[rev-vdW-DF2] CHCHCCHCHC adsorbed on the W(110) surface: nearest-neighbour C_ads–W_surf distance = 2.03 Å, longest C-C bond length in the adsorbate = 1.50 Å